Q: What does GGA-PBEsol give for Re diffusion in fcc Ir (bulk) (remark: the same calculation in r2SCAN missed its lab check; not relaxed in its magnetic state)?
A: The ΔE(Re_Ir–V_Ir) vs. the lowest-energy Re configuration there is 1.86 eV.